| compound | symmetry | method | result | experiment |
|---|---|---|---|---|
| hexagonal La₃ZnRhS₇ | P6₃, hexagonal | DFT-r2SCAN | G 29 GPa; Young modulus 75 GPa | - |
| rhombohedral LuBiTe₃ | R3m, rhombohedral | rev-vdW-DF2 | E_form -0.75 eV per atom | - |
| monoclinic Ga₂Te₃ | Cc, monoclinic | DFT-HSE06 | calculated direct gap E_g^dir 1.54 eV; calculated E_g (with SOC) 1.15 eV | Ga2Te3 (defect zincblende, F-43m): band gap = 1.35 eV |
| monoclinic CaCu₂Si | P2₁/c, monoclinic | DFT-r2SCAN | total magnetic moment per atom 0.00 μB/atom | - |